Computed values

Formula & Space group & System & Method & Remark & Result \\
\hline
SrCdGa & No. 12 & - & r²SCAN & - & unscreened plasma frequency ω$_{p}$ from the r²SCAN functional 3.72 eV; r2SCAN resistivity of a square wire of width 8 nm at 300 K 53.0 μΩ cm; ρ$_{ph}$(77 K) from Ziman's formula with r2SCAN 7.69 μΩ cm; Drude relaxation time at 300 K 9.32 fs; r2SCAN phonon-limited TCR at 300 K 0.346 % per K; ratio of the largest to the smallest principal resistivity calculated with r2SCAN 2.11 \\
BaMg5Au3 & Cmcm & (021) surface & r²SCAN & - & WF 3.3 eV \\
ScInTe$_{2}$ & No. 166 & (0001) facet & r²SCAN & - & VBM depth below vacuum 3.7 eV \\
arsenopyrite-type rhodium diphosphide & No. 14 & - & GLLB-SC & - & calculated difference between the direct and fundamental band gaps (GLLB-SC) 0.30 eV \\
Y$_{3}$GaS$_{6}$ & No. 36 & - & r²SCAN & - & G-modulus 33 GPa; Young modulus 85 GPa \\
Rh2Sn & Pnma & - & r2SCAN, for the best-conducting or the mean polarisation & above a zero of ε1 at 3.71 eV that is too damped to count & energy of the first plasmon for the polarisation of highest conductivity or averaged over polarisations 19.64 eV \\
Ti$_{6}$BN$_{3}$ & No. 11 & - & r²SCAN & - & bulk modulus K 211 GPa \\
Cd3Te2Se & Cc & - & phonons at Γ and the response to a field (r2SCAN+rVV10) & - & zero-frequency dielectric constant ε(0) given to AMSET 10.4; effective polar optical phonon energy 22 meV \\
Sr4CoSbO8 & Cmmm & - & r2SCAN+U+rVV10 & - & G-modulus 67 GPa; Young modulus 170 GPa \\
tetragonal Aurivillius-phase SBTi & - & - & an independent-particle absorption spectrum (r2SCAN, shifted to HSE06's gap) & - & calculated absorption onset relative to the band gap 1.02 eV; double refraction for 589 nm light 0.059; index of refraction at 589 nm 2.54 \\
Sc$_{3}$Se$_{4}$ & No. 166 & - & r²SCAN & - & transport spin polarisation P$_{t}$ (negative for minority spin) 0.00 %; smallest principal value of the plasma frequency tensor 0.41 eV; maximum plasma frequency over all directions 2.86 eV; resistivity scaling figure of merit ρ$_{0}$ × λ 36.6 10⁻¹⁶ Ω m²; ρλ along the best axis 24.7 10⁻¹⁶ Ω m²; Fermi velocity (RMS average) 4.04 10⁵ m/s \\
La$_{4}$As$_{3}$S & No. 65 & - & GGA-PBEsol & - & electrical resistivity at 300 K 25 μΩ cm \\